DFT results

Zr3NbN4 (space group I4/mmm), O substituting for N (site 3 of 4), 12.5% O
functional: DFT (LDA)
electronic density of states near the Fermi level (within about 0.4 eV): 0.401 states/eV per atom

Co5Fe3Pt8 (space group No. 38), point defect Mn(Co) (site 1 of 5), Mn doping level: 10%
functional: DFT-PBEsol
electronic density of states near the Fermi level (within about 0.4 eV): 1.036 states/eV per atom
spin polarization near EF: -42.99 %
total magnetic moment per cell: 43.47 μB
largest local magnetic moment (spin contribution): 3.292 μB